Computed values

r2SCAN gives a Ce_{W} center in hexagonal tungsten disilicide (1/9 substitution) a calculated gap between the highest occupied and lowest unoccupied levels of 0.000 eV.
r²SCAN+rVV10 predicts that a V_{Ca}^{×} center (site 2 of 3) in Ca6Ge2O in P21/c, #14 (36-site supercell) (remark: doubtful: a missing or small moment may come from starting with too little spin, or none) has a calculated gap between the highest occupied and lowest unoccupied levels of 0.000 eV.